TaRuCu₃Pt (Cm, No. 8), 42% unlike-species pairs, Cm ordering by BLYP => density of states within about 0.4 eV of the Fermi level 0.695 states/eV per atom
CTe₂ (Pa3̄, No. 205) by LDA => density of states within about 0.4 eV of the Fermi level 0.523 states/eV per atom
Zr₆GeSb₂ (P6̄2m, No. 189), 42% unlike-species pairs, P6̄2m ordering by r²SCAN => density of states within about 0.4 eV of the Fermi level 0.542 states/eV per atom
Ni3PdPt4Ga4 (Cm), on the lattice of Ni3PdPt4Sn4 by SOGGA => density of states within about 0.4 eV of the Fermi level 0.773 states/eV per atom
Ta₆WMo₅ (Immm, No. 71) by HSEsol => density of states within about 0.4 eV of the Fermi level 0.617 states/eV per atom
La₄AgO₇ (C2/m, No. 12) by WC => density of states within about 0.4 eV of the Fermi level 0.060 states/eV per atom
VBr3 (C2/m), spins ferromagnetic by PBEsol+SOC => density of states within about 0.4 eV of the Fermi level 0.807 states/eV per atom, largest spin moment on one atom 1.922 μB, largest orbital moment on one atom, in size 0.069 μB
Co2PtCu8 (C2/m) by LDA => density of states within about 0.4 eV of the Fermi level 0.718 states/eV per atom, spin polarisation near the Fermi level -52.21 %, largest spin moment on one atom 1.537 μB